First-principles data

When a Cl atom (bonded to Cl, and to Si of the surface) of intact adsorbed Cl2 on bare (0001) β-Si<sub>3</sub>N<sub>4</sub> (surface coverage 0.67 nm⁻²) is calculated with r²SCAN+rVV10 (remark: the surface is metastable, as it has a lower form; at best metastable, as a reacted form is lower), the d_Cl-Cl is 2.14 Å, the distance from adsorbate Cl to the bonded surface Si atom is 2.33 Å and the height above the topmost non-hydrogen atom of the adsorbate-free surface is 1.3 Å.